Q: What does DFT-r2SCAN give for SrNi2P4 (space group Fddd) (r2SCAN structure, axes a < b < c)?
A: The areal ballistic conductance for transport normal to the (111) plane is 0.304 ×10¹⁵ S/m².

Task: estimate the r2SCAN with HSE06 band edges result for substitutional Si on the Ga site in α-gallium oxide (with the pure elements as reservoirs) (remark: not checked against measurements).
Answer: formation energy for E_F in the middle of the band gap -2.51 eV and defect charge state q (E_F at midgap) 1 e

Task: estimate the DFT-PBEsol result for migration of the H interstitial in beta-silicon nitride (space group P6₃/m) (path: the lowest for long-range travel along one line, charge -1) (remark: not checked against measurements).
Answer: lowest eigenvalue of the saddle-point elastic dipole tensor relative to the orientation-averaged ground state (positive for lattice expansion) -13.3 eV, intermediate principal component of the activation elastic dipole, saddle point minus orientation-averaged ground state (positive if it expands the crystal) -8.1 eV and max. principal value of the migration dipole tensor, transition state minus orientational average of the ground state (> 0 for expansion) 0.6 eV

Task: estimate the ωB97M-V//ωB97X-D3(BJ) result for the gas-phase dissociative ionization e⁻ + Fe(iPr-amd) → Fe + iPr-amd⁺ (rearranged) + 2 e⁻ (iPr-amd: N,N'-diisopropylacetamidinato) (remark: not checked against measurements; a ground state's spin is unsure).
Answer: thermochemical reaction threshold ΔE(0 K) 8.14 eV

Task: estimate the B2GP-PLYP-D3(BJ)//ωB97X-D3(BJ) result for dissociative electron capture by TiCl(NH₂) in the gas phase giving TiCl + NH₂⁻ (remark: not checked against measurements).
Answer: thermochemical reaction threshold ΔE(0 K) 3.41 eV

Q: What does ωB97X-D3(BJ) give for gaseous Sn(NHMe)4⁻ (doublet, anion of: tetrakis(methylamido)tin)?
A: The smallest tin–nitrogen internuclear separation (central atom to ligand) is 2.085 Å, the max. central atom-ligand distance d(Sn-N) is 2.187 Å, the θ_min(N–Sn–N) is 90 ° and the widest angle at tin between two Sn–N bonds is 174 °.

Task: estimate the r2SCAN+rVV10 result for one Li atom on free-standing monolayer 1H-WSe2 with one W vacancy (where it lands from below) (remark: this method missed its lab check).
Answer: signed height from the midplane of the layer, positive above -2.74 Å

Q: What does harmonic transition-state theory on rev-vdW-DF2 give for the step in which adsorbed CH₃NC(CH₃)NCH₂ and adsorbed O react to give adsorbed CH₃NC(CH₃)NCH and adsorbed OH on Ru(0001) (remark: this method missed its lab check on barriers)?
A: The log₁₀(k_1/s⁻¹), forward step, per site with θ = 1 for each adsorbed reactant, T = 200 °C is -1.3, the log₁₀(k_1/s⁻¹), forward step, per site with θ = 1 for each adsorbed reactant, T = 300 °C is 1.3, the log₁₀(k_1/s⁻¹), forward step, per site with θ = 1 for each adsorbed reactant, T = 400 °C is 3.1 and the base-10 logarithm of the per-site reverse rate constant in s⁻¹ at 300 °C and unit coverages is 5.2.

Q: What does ωB97M-V//PBE0-D3(BJ) give for the gas-phase reaction W(NtBu)2(NMe2)2 + H2 → W(NtBu)2H(NMe2) + HNMe2 (remark: not checked against measurements)?
A: The reaction enthalpy at 298 K is 48.7 kJ/mol, the ΔG_rxn at 298 K and 1 bar is 33 kJ/mol, the ΔG_rxn at 500 K and 1 bar is 21 kJ/mol and the ΔG_rxn at 700 K and 1 bar is 10 kJ/mol.

Task: estimate the transition-state theory on rev-vdW-DF2//r2SCAN+rVV10 result for the reaction MoO2Cl2 → MoO2Cl* + Cl* at a full inhibitor layer of bis(dimethylamino)dimethylsilane (bound by SiMe2(NMe2)2 → SiC4H12N* + C2H6N*; 1.3 per nm²), less one molecule per cell, on bare W(110) (1.48 nm² cell, gas at 10 Pa) (remark: not checked against measurements; an upper limit; with estimated vibrations).
Answer: base-10 logarithm of the reactive sticking coefficient, 400 °C 0.0

Task: estimate the DFT-r2SCAN result for the F interstitial in gallium nitride (GaN) (net spin 0 μB at charge +1 and 1 μB at charge 0) (remark: one charge is never the lowest (negative U); one vibration describes it poorly; such values missed their lab check).
Answer: energy of the effective phonon mode at charge +1, 1D configuration coordinate for the +1/0 transition 30 meV and energy of the effective phonon mode at charge 0, 1D configuration coordinate for the +1/0 transition 31 meV

Q: What does PBE0-D3(BJ)//ωB97X-D3(BJ) give for dissociative attachment of a free electron to an isolated VBr molecule producing V and Br⁻ (remark: not checked against measurements; a ground state's spin is unsure)?
A: The thermochemical reaction threshold ΔE(0 K) is 0.83 eV.

Task: estimate the r2SCAN+rVV10 on rev-vdW-DF2 geometries result for single Cr atom on freestanding 1H-phase TaS₂ monolayer with two S vacancies on opposite faces at nearest sites (remark: not checked against measurements; noisy, as this method makes the sheet falsely magnetic).
Answer: through-sheet diffusion barrier from where the atom lands 2.47 eV

Task: estimate the DFT-r2SCAN result for Cl in place of Si at the Σ = 5 (310) symmetric tilt grain boundary (tilt axis [001]) in fluorite CoSi₂ (substituting on the most compressed Si site, one solute atom per 0.89 nm²) (remark: not checked against measurements; the solute relaxes over 1 Å off that site).
Answer: energy change on moving the solute from a substitutional site in bulk CoSi₂ to the segregation site -0.17 eV

Q: What does transition-state theory on HSE06-D3(BJ)//r2SCAN+rVV10 give for the reaction O-H* + Ru(EtCp)2 → O-Ru(EtCp)* + EtCpH (Ru(EtCp)2 = bis(ethylcyclopentadienyl)ruthenium) at a full inhibitor layer of butyl(dimethylamino)dimethylsilane (bound by SiMe2(nBu)(NMe2) + H* → SiC6H15* + C2H7N; 2.1 per nm²), less one molecule per cell, on amorphous SiO2 with 4.1 OH per nm² (1.45 nm² cell, gas at 10 Pa) (remark: not checked against measurements; an unconfirmed saddle; one patch of a glass that a learned potential made; the slab has a lower form; with estimated vibrations)?
A: The Arrhenius activation energy of the reaction from the adsorbed state at 250 °C is 2.26 eV, the log10 of the rate constant from the adsorbed state in s⁻¹ at 250 °C is -9.8, the log10(k_rev/s⁻¹) at 250 °C is 8.3 and the base-10 logarithm of the reactive sticking coefficient, 250 °C is -20.2.

Task: estimate the ωB97M-V/SMD//B3LYP-D4 result for the aqueous oxidation of the Si-C bond of SiF3-CH3 (a cluster model of a low-k organosilicate) by HO2⁻ (3 further explicit waters, etchant at 1 mol/L, multistep oxidation) (remark: this method missed its lab check).
Answer: electronic energy ΔE of the prereaction complex referenced to the free reactants -17.4 kJ/mol, adduct-intermediate electronic energy measured from the reactants at infinite separation -88.5 kJ/mol and E_elec(PC) rel. to isolated reactants -455.5 kJ/mol